crystal; symmetry; case; method; substitution energy E_sub [eV]
Nb3Te; Pm-3n; Mg_Nb defect, substitution level 1/24; SevenNet-l3i5 (machine-learned potential); 0.83